DFT results

1. CsKPbO3 [P21/m]: SevenNet-0 (machine-learned potential) volume 22 Å³ per atom
2. Ge<sub>5</sub>Si [P3m1, #156], arsenic-for-silicon substitution (site 2 of 2), substitution level 1/6: r2SCAN substitution energy 0.5 eV
3. beta-Ga2O3 [C2/m], (100) surface, 6.1 Å film: PBE0@PBE calculated band gap 4.5 eV; vs measured: bulk Ga2O3 (β, C2/m): optical gap = 4.7 eV (single crystal, (100) face, UV transmission)
4. Cd<sub>2</sub>SeTe [P3m1, #156], (11-20) surface plane, 6.8 Å thin film: PBE ionization energy 5.6 eV
5. Ta2AsP [Imm2], (010) surface, 6.8 Å film: PBE work function 4.7 eV
6. WReCo2P2 [Pmn21], (100) surface, 5.7 Å film: PBE (remark: doubtful: the average over energy may be far from the value at the Fermi level itself, and can even change the other way) density of states within about 0.2 eV of the Fermi level 0.919 states/eV per atom
7. Al1 Ga1 In2 N4 [Pm], neutral missing nitrogen atom (next to 1 Ga and 3 In), pure-element reservoirs, 32-atom supercell: PBEsol (remark: doubtful: it includes the strain energy of another functional's geometry) formation energy 2.0 eV
8. InS<sub>3</sub>Sb<sub>3</sub>Se<sub>3</sub>, two-dimensional (2D) nanosheet: LAK (remark: doubtful) electron affinity 4.1 eV